DFT results

We ran PBEsol on TaMoSi2As2 in P4mm, tetragonal and found that its ρλ figure of merit for basal-plane transport is 17.80 10⁻¹⁶ Ω m², its c-axis resistivity scaling figure of merit (ρ0λ) is 21.24 10⁻¹⁶ Ω m², its νH is 0.243, its polycrystalline longitudinal sound velocity is 6.120 km s⁻¹, its transverse sound velocity vt of the polycrystalline aggregate is 3.567 km s⁻¹ and its ΘD (elastic) is 473.2 K.
We ran SG4 on PbHg3Te4 in P-43m, cubic and found that its polycrystalline longitudinal sound velocity is 2.402 km s⁻¹, its transverse sound velocity vt of the polycrystalline aggregate is 0.773 km s⁻¹ and its ΘD (elastic) is 78.23 K.
We ran r2SCAN on Au5Ag in P-62m, hexagonal and found that its frequency of the lowest Γ-point optical mode (negative values denote imaginary frequencies) is 41.50 cm-1.
We ran PBEsol on Pb6S2Te3Se in Cm, monoclinic and found that its shear modulus (VRH average) is 28.34 GPa, its Hill Young's modulus EH is 71.59 GPa, its ω_max(Γ) of the simulation cell is 183.0 cm-1, its E_mix (ref. Pb3STe2 and Pb3SSe2, both P-3m1) is 5.201 meV atom⁻¹, its νH is 0.263 and its polycrystalline longitudinal sound velocity is 3.276 km s⁻¹.
We ran BEEF-vdW on Zr2VMo in Fm-3m, cubic (remark: not the ground state) and found that its B0 is 125 GPa.
We ran PBEsol on SrPdNiZn in R3m and found that its product of resistivity and electron mean free path, averaged over directions is 13.85 10⁻¹⁶ Ω m², its ρλ figure of merit for basal-plane transport is 11.06 10⁻¹⁶ Ω m², its c-axis resistivity scaling figure of merit (ρ0λ) is 27.98 10⁻¹⁶ Ω m² and its νH is 0.356.
When VCo2Zn in I4/mmm is calculated with PBEsol, the magnetic moment per atom is 0.25 μ_B/atom.
When fluorite-type CoSi2 (biaxially strained by +1% in the (001) plane) is calculated with r2SCAN, the average DOS within approximately ±0.2 eV of the Fermi level is 0.328 states/eV per atom, the Fermi velocity averaged over the Fermi surface is 7.740 10⁵ m/s, the ħω_p (directional average) is 6.478 eV, the unscreened plasma energy in the basal plane is 6.530 eV, the unscreened plasma frequency along c is 6.372 eV and the product of resistivity and electron mean free path, averaged over directions is 9.412 10⁻¹⁶ Ω m². Experimentally, unstrained CoSi2 (Fm-3m) has a plasma energy of 5.8 eV (optical).
When TaTiSi in P-62m (on the lattice of ZrTiSi) is calculated with HISS, the average DOS within approximately ±0.2 eV of the Fermi level is 0.425 states/eV per atom.
We ran mBEEF on PbPtO4 in Cmmm (on the lattice of SnPtO4) and found that its average DOS within approximately ±0.2 eV of the Fermi level is 0.115 states/eV per atom.
We ran mBEEF on Y3BiO4Se2 in Amm2, orthorhombic and found that its electron band mass is 0.96 m0.
We ran HISS on NiAs-type TiSe in P6_3/mmc, hexagonal (remark: doubtful: the run may have ended in a false, metastable or unconverged electronic or spin state) and found that its average DOS within approximately ±0.2 eV of the Fermi level is 0.340 states/eV per atom and its Fermi velocity averaged over the Fermi surface is 2.973 10⁵ m/s.